DFT results

| Compound | Space group | Case | Functional | Remark | Result |
|---|---|---|---|---|---|
| ordered In<sub>0.75</sub>Ga<sub>0.25</sub>Se<sub>0.75</sub>S<sub>0.25</sub> | - | free-standing 2D crystal, isotropic in-plane strain of +0.75% | PET-MAD-S 1.6 (machine-learned potential) | - | strain energy 0.896 meV/atom; mean normal membrane stress (tension positive) 0.565 N/m |
| lithium zinc aluminum antimonide Li<sub>2</sub>Zn<sub>2</sub>AlSb | R3m, No. 160 | +1% uniaxial deformation along [0001] | DFT (LDA) | - | cell volume per atom 17.6 A^3/atom |
| Fe3Rh | R-3m | - | MACE-MPA-0 (machine-learned potential) | - | formation energy 0.03 eV/atom |
| cobalt platinum nickel silicide CoPtNi<sub>2</sub>Si<sub>4</sub> | Pm, No. 6 | - | DFT (PBE) | - | electronic DOS in a window of about ±0.2 eV centered on the Fermi energy 0.286 states/eV per atom |
| manganese titanium oxide MnTiO<sub>4</sub> | Cmmm, No. 65 | - | DFT (r2SCAN) | not the ground state | net spin moment 0.50 μB per atom |
| Zr-V-Mn compound Zr<sub>2</sub>V<sub>3</sub>Mn | R-3m, No. 166 | - | MACE-MPA-0 (machine-learned potential) | - | K<sub>0</sub> 137 GPa |
| GaAlAsSb | P3m1 | - | DFT (LDA) | - | K<sub>0</sub> 64 GPa |
| sodium potassium scandium fluoride Na<sub>2</sub>KScF<sub>6</sub> | Fm-3m, No. 225 | - | DFT (r2SCAN) | - | cell volume per atom 17.4 A^3/atom |
| HfPtS2Se2 | P2/m | - | rev-vdW-DF2 | - | cell volume per atom 22.0 A^3/atom |
| ordered Ba<sub>0.5</sub>Sr<sub>0.5</sub>TiO<sub>3</sub> | P4/mmm, No. 123 | biaxial ε<sub>∥</sub> = -1.2%, (100) plane | revPBE | - | strain energy 3.721 meV/atom; avg. in-plane stress (+ = tension) -4.004 GPa |
| ordered Hf<sub>0.5</sub>Zr<sub>0.5</sub>SiO<sub>4</sub> | I-4m2, No. 119 | biaxial ε<sub>∥</sub> = -3%, (001) plane | DFT (PBEsol) | - | avg. in-plane stress (+ = tension) -13.70 GPa |
| SiGe3C4 | P-43m | +1.5% biaxial strain in the (111) plane | GFN1-xTB (tight binding) | - | cell volume per atom 12.4 A^3/atom |